With DFT (LDA), we obtain for VSnHfSe₆ (P3m1) a DOS near E_F (about ±0.2 eV) of 0.355 states/eV per atom, a spin polarization P close to the Fermi level of 63.85 % and a maximum local spin moment of 1.213 Bohr magnetons.
Calculations on rock-salt InN (Fm-3m) (+1.5% biaxial strain in the (001) plane) with DFT (LDA) (remark: doubtful) yield a DOS near E_F (about ±0.2 eV) of 0.021 states/eV per atom.
Calculations on PbSiN₂ (P-6m2) with optB88-vdW yield a DOS near E_F (about ±0.2 eV) of 0.586 states/eV per atom and an average electron speed at the Fermi level of 4.494 10⁵ m/s.
With DFT (PBEsol), we obtain for Mg₂Y (P6₃/mmc) a DOS near E_F (about ±0.2 eV) of 0.953 states/eV per atom.
With DFT (r2SCAN), we obtain for LaZnSb₂ (P4/nmm) a DOS near E_F (about ±0.2 eV) of 0.376 states/eV per atom.
With DFT (PBEsol), we obtain for Ge5SiC2 (R3m) (+2% biaxial strain in the (0001) plane, other dimensions held) (remark: doubtful) a DOS near E_F (about ±0.2 eV) of 0.080 states/eV per atom.
Calculations on ordered Hf₀.₅Zr₀.₅N (P4/mmm) with DFT (LDA) yield a DOS near E_F (about ±0.2 eV) of 0.300 states/eV per atom and an average electron speed at the Fermi level of 10.49 10⁵ m/s.
Calculations on Ti₂SSe₂Te (P3m1) with rev-vdW-DF2 yield a DOS near E_F (about ±0.2 eV) of 0.557 states/eV per atom.
Calculations on WTi₂V₂C₅ (R3m) (+0.8% equibiaxial strain in (0001)) with DFT (PBE) yield a DOS near E_F (about ±0.2 eV) of 0.348 states/eV per atom, a strain-induced change in total energy of 2.225 meV per atom and a mean in-plane stress σ_∥ (positive = tensile) of 4.664 GPa.
Calculations on ordered InSb₀.₈As₀.₂ (R3m) (+3% strain along [0001], no Poisson relaxation) with DFT (PBEsol) yield a DOS near E_F (about ±0.2 eV) of 0.038 states/eV per atom, a strain-induced change in total energy of 7.396 meV per atom and a stress along the uniaxial loading direction (positive for tension) of 2.350 GPa.
With DFT (LDA), we obtain for ordered Ta₀.₅Nb₀.₅N (Pmm2) (+1% equibiaxial strain in (001)) (remark: doubtful) a DOS near E_F (about ±0.2 eV) of 0.063 states/eV per atom.
Calculations on NbRu (R-3m) with DFT (r2SCAN) yield a DOS near E_F (about ±0.2 eV) of 1.233 states/eV per atom, an average electron speed at the Fermi level of 4.207 10⁵ m/s and an E − E(CsCl-type) of 257.1 meV per atom.
Calculations on TaAg₃ (Pm-3m) with DFT (PBE) yield a DOS near E_F (about ±0.2 eV) of 1.872 states/eV per atom.
With DFT (r2SCAN), we obtain for Sn₂PbSiGe₄ (Pm) a DOS near E_F (about ±0.2 eV) of 0.056 states/eV per atom.
With BLYP, we obtain for AgCuAl₂ (P-6m2) (+3% biaxial strain parallel to (10-10), zero out-of-plane strain) a DOS near E_F (about ±0.2 eV) of 0.267 states/eV per atom.
With DFT (PBEsol), we obtain for TiMo₇ (C2/m) (-3% strain along [001], no Poisson relaxation) a DOS near E_F (about ±0.2 eV) of 0.504 states/eV per atom.
Calculations on MnFe3Pd2Co2 (P4mm) with DFT (PBE) yield a DOS near E_F (about ±0.2 eV) of 0.598 states/eV per atom, a spin polarization P close to the Fermi level of -47.77 % and a maximum local spin moment of 3.513 Bohr magnetons.
With WC, we obtain for MoCoNiSi6 (I4mm) (+3% biaxial strain in the (001) plane) a DOS near E_F (about ±0.2 eV) of 0.368 states/eV per atom.
With DFT (PBEsol), we obtain for TaVRh₂ (P4/mmm) a DOS near E_F (about ±0.2 eV) of 0.925 states/eV per atom and an average electron speed at the Fermi level of 3.930 10⁵ m/s.
Calculations on MnFePd6 (P4/mmm) (on the lattice of MnFeNi6) with DFT (PBE) yield a DOS near E_F (about ±0.2 eV) of 0.640 states/eV per atom, a spin polarization P close to the Fermi level of -4.66 % and a maximum local spin moment of 3.459 Bohr magnetons.
Calculations on Ti (Fm-3m) with DFT (PBE) yield a DOS near E_F (about ±0.2 eV) of 1.724 states/eV per atom and an energy relative to the body-centred cubic (bcc) structure of -52.07 meV per atom.
With DFT (PBE), we obtain for HfTiRuN₃ (P3m1) a DOS near E_F (about ±0.2 eV) of 0.437 states/eV per atom.
With RPBE, we obtain for B31 NiSi a DOS near E_F (about ±0.2 eV) of 0.267 states/eV per atom.
With LDA (VWN), we obtain for TaGe (F-43m) a DOS near E_F (about ±0.2 eV) of 0.885 states/eV per atom and an average electron speed at the Fermi level of 3.616 10⁵ m/s.